First-principles data

RPBE + harmonic transition-state theory on rescaled r2SCAN geometries and vibrations run on Pt (Fm-3m, cubic), S hopping between interstitial positions, under 1 bar of S2, as if the solution stayed dilute and no compound formed (remark: not checked against measurements; run without spin, though r2SCAN would give the crystal moments; the small cell strains the interstitial, raising its energy; the small cell strains the saddle, raising its energy) finished: log10 permeability in atoms/(m·s) at 100 °C = -21.0, log10 permeability in atoms/(m·s) at 400 °C = -3.9, log10 permeability in atoms/(m·s) at 800 °C = 4.1
r2SCAN+rVV10 + harmonic transition-state theory on rescaled r2SCAN geometries and vibrations run on Ti2AlC (P6_3/mmc, hexagonal), P hopping between interstitial positions, in the fastest direction, within the (001) plane, under 1 bar of P2, as if the solution stayed dilute and no compound formed (remark: not checked against measurements; beyond the dilute limit, so only a formal value) finished: log10 permeability in atoms/(m·s) at 100 °C = 33.9, log10 permeability in atoms/(m·s) at 400 °C = 26.7, log10 permeability in atoms/(m·s) at 800 °C = 23.5
RPBE + harmonic transition-state theory on rescaled r2SCAN geometries and vibrations run on Ru (P6_3/mmc, hexagonal), Ar hopping between interstitial positions, in the fastest direction, within the (001) plane, under 1 bar of Ar, as if the solution stayed dilute and no compound formed (remark: not checked against measurements; the small cell strains the interstitial, raising its energy; the small cell strains the saddle, raising its energy) finished: log10 permeability in atoms/(m·s) at 100 °C = -185.9, log10 permeability in atoms/(m·s) at 400 °C = -96.3, log10 permeability in atoms/(m·s) at 800 °C = -54.7
r2SCAN+rVV10 + harmonic transition-state theory on rescaled r2SCAN geometries and vibrations run on HfN (Fm-3m), Cl migration by the interstitial mechanism, at rest Cl takes a site of N and pushes that atom out, under 1 bar of Cl2, as if the solution stayed dilute and no compound formed (remark: not checked against measurements; the small cell strains the interstitial, raising its energy; the small cell strains the saddle, raising its energy) finished: log10 permeability in atoms/(m·s) at 100 °C = -109.5, log10 permeability in atoms/(m·s) at 400 °C = -53.0, log10 permeability in atoms/(m·s) at 800 °C = -26.7
r2SCAN + harmonic transition-state theory run on TiSi (Pnma, orthorhombic), Br hopping between interstitial positions, at rest Br takes a site of Si and pushes that atom out, in the fastest direction, along [010], under 1 bar of Br2, as if the solution stayed dilute and no compound formed (remark: not checked against measurements; the lowest interstitial has a host atom off its site, which may take a high barrier to reach; in the undisturbed crystal it would dissolve less, bind to vacancies more strongly and perhaps move faster; the small cell strains the interstitial, raising its energy; the small cell strains the saddle, raising its energy; one saddle of the network is mostly a move of host atoms, with an assumed prefactor; reaching this path from the most stable site may cost more) finished: log10 permeability in atoms/(m·s) at 100 °C = -92.1, log10 permeability in atoms/(m·s) at 400 °C = -43.5, log10 permeability in atoms/(m·s) at 800 °C = -20.9
PBEsol + harmonic transition-state theory on rescaled RPBE geometries and vibrations run on Ni (Fm-3m, cubic), S hopping between interstitial positions, ferromagnetic, under 1 bar of S2, as if the solution stayed dilute and no compound formed (remark: not checked against measurements) finished: log10 permeability in atoms/(m·s) at 100 °C = -11.2, log10 permeability in atoms/(m·s) at 400 °C = 2.0, log10 permeability in atoms/(m·s) at 800 °C = 8.1
r2SCAN+rVV10 + harmonic transition-state theory on rescaled r2SCAN geometries and vibrations run on ZrC (Fm-3m, cubic), F hopping between interstitial positions, at rest F takes a site of C and pushes that atom out, under 1 bar of F2, as if the solution stayed dilute and no compound formed (remark: not checked against measurements; reaching this path from the most stable site may cost more; beyond the dilute limit, so only a formal value) finished: log10 permeability in atoms/(m·s) at 100 °C = -13.0, log10 permeability in atoms/(m·s) at 400 °C = 0.9, log10 permeability in atoms/(m·s) at 800 °C = 7.4
RPBE + harmonic transition-state theory on rescaled r2SCAN geometries and vibrations run on Ta4N3 (I4/mmm, tetragonal), C hopping between interstitial positions, on the way C takes a site of N and pushes that atom out, in the fastest direction, within the (001) plane, under 1 bar each of CH4 and H2, as if the solution stayed dilute and no compound formed (remark: not checked against measurements; a lower path may have been missed; beyond the dilute limit, so only a formal value) finished: log10 permeability in atoms/(m·s) at 400 °C = -7.7, log10 permeability in atoms/(m·s) at 800 °C = 5.9